Calculated properties

MgZr2In5 [Pbam, orthorhombic]; DFT-r2SCAN; shear modulus 40 GPa; Young's modulus 103 GPa
ZrPd6Cu [P4/mmm, tetragonal]; DFT-r2SCAN; elongation of the equilibrium shape 1.04; flatness of the equilibrium shape 1; share of the equilibrium shape on its main form of face 44 %; mean surface energy of the equilibrium shape 1.726 J/m²; formation energy of a 5 nm particle -0.268 eV per atom; sphericity of the equilibrium shape 0.96
Sc4HfCo5 [P4/mmm, tetragonal]; DFT-r2SCAN; density 6.97 g/cm³; energy above competing phases 5 meV/atom; cohesive energy 4.94 eV/atom; states at Fermi level 0.35 per eV per atom
CaAlB4 [Cmmm]; DFT-r2SCAN; net magnetic moment 0.00 μB per atom
Sc11Ga20OsO48 [P1, triclinic]; DFT-r2SCAN (remark: the magnetic order is undecided); net magnetic moment 0.01 μB per atom
SnWO4 [Pnna]; DFT-HSE06 (remark: or more); electron mass in HSE06, in the heaviest direction 50 mₑ
AgAuCd2 [Fm-3m, cubic]; DFT-r2SCAN; net magnetic moment 0.00 μB per atom
Rb6PdGe2 [R-3m], (01-15) surface; DFT-r2SCAN; surface energy 0.20 J/m²